{"compound": "Sc3Pd2Ni", "space_group": "P4/mmm, #123", "method": "DFT (r2SCAN)", "E_f [eV/atom]": -0.78}
{"compound": "AuIn2Pd2Sb", "space_group": "R-3m, #166", "method": "optPBE-vdW", "E_f [eV/atom]": -0.30}
{"compound": "MnV2S4", "space_group": "P-1, #2", "method": "SevenNet-0 (machine-learned potential)", "remark": "not the ground state", "E_f [eV/atom]": -0.88}
{"compound": "MgSc2HfO6", "space_group": "R3", "method": "hybrid DFT (HSE06)", "remark": "doubtful: it includes the strain energy of another functional's geometry", "E_f [eV/atom]": -3.48}
{"compound": "LiYAuGa", "space_group": "F-43m", "method": "DFT (LDA)", "E_f [eV/atom]": -0.72}
{"compound": "ZnSnSbBi", "space_group": "R3m, #160", "method": "hybrid DFT (HSE06)", "remark": "doubtful: it includes the strain energy of another functional's geometry", "E_f [eV/atom]": 0.01}
{"compound": "InAl5As6", "space_group": "P3m1", "method": "hybrid DFT (HSE06)", "E_f [eV/atom]": -0.57}
{"compound": "HfNb2TiN2", "space_group": "Pm", "method": "vdW-DF-cx", "remark": "doubtful: it includes the strain energy of another functional's geometry", "E_f [eV/atom]": -1.27}
{"compound": "SrLiSF", "space_group": "P4/nmm, #129", "method": "BEEF-vdW", "E_f [eV/atom]": -2.64}
{"compound": "NbW2Pt3", "space_group": "P4/mmm, #123", "method": "r2SCAN+SOC", "E_f [eV/atom]": -0.33}
{"compound": "Li3MgSc4Pt4", "space_group": "P-1, #2", "method": "PET-MAD-S 1.6 (machine-learned potential)", "E_f [eV/atom]": -0.93}
{"compound": "ScTiAl6", "space_group": "P4/mmm, #123", "method": "MACE-MPA-0 (machine-learned potential)", "E_f [eV/atom]": -0.41}